DFT results

PBEsol run on A15 Nb₃Pt (space group Pm-3n), Ru at the Pt position (Ru_Pt), dopant: Ru, 12.5% finished: electronic DOS in a window of about ±0.4 eV centered on the Fermi energy = 1.020 states/eV per atom
r²SCAN+SOC run on Ba₂N₂F (010) (space group C2/c), film thickness 8.2 Å finished: ionization potential = 1.29 eV
PET-MAD-S 1.6 (machine-learned potential) run on Ti2TaCu6 (space group P6/mmm) finished: E_f = -0.05 eV/atom
HSE06 run on Zn₂SnSiAs₄ (space group I-42m) finished: volume = 23.4 Å³/atom